First-principles data

Task: estimate the DFT (PBEsol) result for hexagonal HfTiAl (P63/mmc, hexagonal).
Answer: enthalpy of formation -0.2 eV atom⁻¹

Q: What does r2SCAN meta-GGA give for tetragonal BeCdGe2Sb4 (I-4, tetragonal)?
A: The enthalpy of formation is 0.0 eV atom⁻¹.

Task: estimate the r2SCAN meta-GGA result for Cu7Ag (Pmmm).
Answer: enthalpy of formation 0.1 eV atom⁻¹

Task: estimate the r²SCAN+rVV10 result for Cd5OS4 (I-4m2).
Answer: enthalpy of formation -0.8 eV atom⁻¹

Task: estimate the r2SCAN meta-GGA result for LaAg2Al3 (P6/mmm).
Answer: enthalpy of formation -0.4 eV atom⁻¹

Task: estimate the r2SCAN meta-GGA result for tetragonal Ti2Ta3Mo4 (I4/mmm, tetragonal).
Answer: enthalpy of formation -0.1 eV atom⁻¹

Task: estimate the r²SCAN+rVV10 result for SnSiTe3 (C2/m).
Answer: enthalpy of formation -0.1 eV atom⁻¹

Q: What does r²SCAN+rVV10 give for monoclinic Ta7S12 (C2/m, monoclinic)?
A: The enthalpy of formation is -1.2 eV atom⁻¹.

Task: estimate the DFT-LDA result for D023-ZrGa3 (I4/mmm).
Answer: enthalpy of formation -0.6 eV atom⁻¹

Task: estimate the r2SCAN meta-GGA result for tetragonal Rh2FeSn (I4/mmm, tetragonal).
Answer: enthalpy of formation -0.4 eV atom⁻¹

Task: estimate the r²SCAN+rVV10 result for Dy2ZrS5 (Pnma).
Answer: enthalpy of formation -2.2 eV atom⁻¹

Q: What does rev-vdW-DF2 give for monoclinic SbTeSe4 (P2/m, monoclinic)?
A: The enthalpy of formation is -0.1 eV atom⁻¹.

Task: estimate the r2SCAN meta-GGA result for rhombohedral Y4SbSe3 (R-3m, rhombohedral).
Answer: enthalpy of formation -1.8 eV atom⁻¹

Q: What does r2SCAN meta-GGA give for trigonal BiPt2Te3 (P-3m1, trigonal)?
A: The enthalpy of formation is -0.4 eV atom⁻¹.

Q: What does r2SCAN meta-GGA give for orthorhombic ZnGeN2 (Pna21)?
A: The enthalpy of formation is -0.3 eV atom⁻¹.

Q: What does r2SCAN meta-GGA give for tetragonal VSbO4 (I41md, tetragonal)?
A: The enthalpy of formation is -2.1 eV atom⁻¹.

Q: What does r²SCAN+rVV10 give for Sc5As4Te (Immm)?
A: The enthalpy of formation is -1.6 eV atom⁻¹.

Task: estimate the r²SCAN+rVV10 result for Ag2InGaSe4 (I-4).
Answer: enthalpy of formation -0.5 eV atom⁻¹

Task: estimate the r2SCAN meta-GGA result for monoclinic TiSn9O20 (C2/m, monoclinic).
Answer: enthalpy of formation -2.0 eV atom⁻¹

Q: What does r2SCAN meta-GGA give for monoclinic La2Ni4CuB4 (C2/m, monoclinic)?
A: The enthalpy of formation is -0.5 eV atom⁻¹.

Task: estimate the r2SCAN meta-GGA result for monoclinic Ca4MnO5 (C2/m, monoclinic).
Answer: enthalpy of formation -2.9 eV atom⁻¹

Task: estimate the HSE06 hybrid DFT result for antiperovskite Ca3BiN.
Answer: enthalpy of formation -1.1 eV atom⁻¹

Task: estimate the r2SCAN meta-GGA result for rhombohedral Ba4OF3 (R-3m, rhombohedral).
Answer: enthalpy of formation -2.8 eV atom⁻¹

Task: estimate the r²SCAN+U result for elpasolite Rb2NaCrF6.
Answer: enthalpy of formation -3.2 eV atom⁻¹